{"compound": "H_i in low-density a-InGaZnO4 (ρ = 5.24 g/cm³)", "system": "model 5 (168 atoms/cell)", "method": "HSE06 + transition-state theory with r2SCAN prefactors", "remark": "a learned potential made the glass; the activation energy is too high, to judge by measurements", "lg(D / cm² s⁻¹) at 100 °C for q = +1": -15.7, "lg(D / cm² s⁻¹) at 200 °C for q = +1": -12.8, "lg(D / cm² s⁻¹) at 300 °C for q = +1": -11.0, "lg(D / cm² s⁻¹) at 400 °C for q = +1": -9.7}